First-principles data

formula	space group	system	method	remark	isotropic ¹⁹⁵Pt hyperfine coupling a [MHz]
4H-carborundum	-	Pt<sub>Si</sub> center, 4H polytype, charge 0, spin 1, on the hexagonal site of Si, about Cs symmetry, nucleus: Pt with 4 C at 2.03 to 2.09 Å, part of the defect and with the most spin	PBEsol on HSE06 geometries	transition-metal guests' couplings missed their lab check; the ground state is unsure; much of the isotropic part may be the PAW potential's error; the orbital term is left out, and may be large	-264
2H-aluminium nitride	-	Pt<sub>Al</sub> center, charge 0, spin 3/2, about C3v symmetry, nucleus: Pt with 4 N at 2.09 to 2.10 Å, part of the defect and with the most spin	DD-PBE0 on HSE06 geometries	transition-metal guests' couplings missed their lab check; much of the isotropic part may be the PAW potential's error; the orbital term is left out, and may be large	-947
diamond-cubic germanium	Fd-3m	Pt<sub>Ge</sub> center, at the measured lattice, charge -1, spin 1/2, about Cs symmetry, nucleus: Pt with 4 Ge at 2.37 to 2.39 Å, part of the defect and with the most spin	PBEsol on HSE06 geometries	transition-metal guests' couplings missed their lab check; not a gapped ground state in this method; sensitive to the k-mesh; much of the isotropic part may be the PAW potential's error; rough, as it's sensitive to the k-mesh; the orbital term is left out, and may be large	6.07
wurtzite gallium mononitride	-	Pt<sub>Ga</sub> center, charge +2, spin 1/2, about Cs symmetry, nucleus: Pt with 4 N at 1.96 to 1.98 Å, part of the defect and with the most spin	r2SCAN on HSE06 geometries	transition-metal guests' couplings missed their lab check; much of the isotropic part may be the PAW potential's error; the orbital term is left out, and may be large; in a test radical the isotropic part was over 25% off the all-electron value	-772